Calculated properties

Mg$_{2}$CdZnO$_{4}$ (P3m1, trigonal), under biaxial strain of +2.4% in the (0001) plane / GW (G₀W₀@r2SCAN) / calculated smallest direct gap: 2.341 eV
SnZrS$_{2}$Se$_{2}$ (C2/m, monoclinic) / optB88-vdW / volume: 24.9 Å³ per atom
Sb$_{2}$AsS$_{2}$ (C2/m, monoclinic), under biaxial strain of +3% in the (100) plane / HSE06+D3 / calculated band gap: 0.85 eV
CoIrPt$_{4}$ (Cmmm, orthorhombic) / LAK (remark: doubtful) / formation energy: -0.11 eV per atom